clean α-Al2O3(0001), surface Al atom (bonded to 3 O, and to Ru of the adsorbate; 0.5 Å above the adsorbate-free surface's top heavy atom) beside intact adsorbed Ru(EtCp)2, adsorbed at a surface density of 0.73 × 10¹⁴ per cm²
functional: PBEsol ΔSCF on r2SCAN+rVV10 geometries
remark: its lab check passed, but had no case like this
XPS chemical shift of Al 2p3/2 from the substrate component: -0.28 eV